CrOsO$_{6}$ (P4/mbm, #127), (001) plane strained biaxially by -1% / r²SCAN / lattice parameter a: 5.040 Å / cell parameter along the c axis: 7.344 Å / ρ$_{calc}$: 6.021 g/cm³ / mean nearest-neighbor separation: 1.826 Å / min. O–1NN distance: 1.810 Å / longest O–X distance (X = first-shell neighbor): 1.861 Å
NbSi$_{2}$C$_{3}$ (P3m1, #156), (11$\bar{2}$0) plane strained biaxially by -3.6% / PET-OMat-S (machine-learned potential) / elastic strain energy: 41.65 meV/atom / mean in-plane stress (negative in compression): -16.02 GPa
lithium indium oxide (R$\bar{3}$m, #166) / MACE-MPA-0 (machine-learned potential) / lowest zone-centre optic mode frequency (negative when imaginary): 77.04 1/cm
Si$_{2}$GeN$_{4}$ (P2$_{1}$/m, #11), +2% [100] uniaxial strain, lateral dimensions fixed / LDA / mean nearest-neighbor separation: 1.750 Å / min. Ge–1NN distance: 1.812 Å / longest Ge–X distance (X = first-shell neighbor): 1.857 Å
Mn$_{3}$CoO$_{4}$ (R$\bar{3}$m, #166) / GGA-PBE (remark: doubtful: it includes the strain energy of another functional's geometry) / formation energy per atom: -1.1 eV atom⁻¹
Ga5NSb4 (Imm2) / MACE-MPA-0 (machine-learned potential) / lowest zone-centre optic mode frequency (negative when imaginary): -73.01 1/cm
Ga$_{2}$Al$_{2}$SbAs$_{3}$ (R3m, #160) / HSE / calculated minimum direct band gap: 0.491 eV
fcc nickel / LDA / B$_{0}$: 253 GPa; vs measured: bulk modulus = 190 GPa (polycrystal, 300 K)
HfVS$_{4}$ (P$\bar{3}$m1, #164) / r²SCAN (remark: doubtful: it includes the strain energy of another functional's geometry) / formation energy per atom: -1.4 eV atom⁻¹
LaScAl2O6 (R32) / SevenNet-0+D3(BJ) (machine-learned potential) (remark: without LO-TO splitting) / top zone-centre optical mode: 771 1/cm
HfSnO$_{4}$ (Imma, #74) / GGA-PBEsol / volume per atom: 15 Å³ per atom
WReS$_{3}$Te, 2D sheet / GGA-PBEsol / calculated band gap E$_{g}$: 0.0 eV
Pb3ZrNb2O9 (P4/mmm), +2% biaxial strain in the (001) plane / PET-OMat-S (machine-learned potential) / elastic strain energy: 11.13 meV/atom / mean in-plane stress (negative in compression): 6.052 GPa
Ga$_{5}$AlAs$_{6}$ (Pmm2, #25) / LAK / calculated minimum direct band gap: 1.652 eV
Rb$_{2}$WCl$_{6}$ (Fm$\bar{3}$m, #225) / SevenNet-l3i5 (machine-learned potential) / G$_{Hill}$: 3.70 GPa / Young's modulus E in the Hill approximation: 9.96 GPa / elastic stiffness coefficient c$_{11}$: 13.60 GPa / elastic stiffness coefficient c$_{12}$: 9.44 GPa / elastic stiffness coefficient c$_{44}$: 5.44 GPa / ν$_{H}$: 0.347
scandium niobate (Cmmm, #65), +3.6% shear deformation between [100] and [001] / r²SCAN / orientationally averaged effective hole mass (harmonic average): 2.065 mₑ / elastic strain energy: 6.320 meV/atom / shear stress component: 4.715 GPa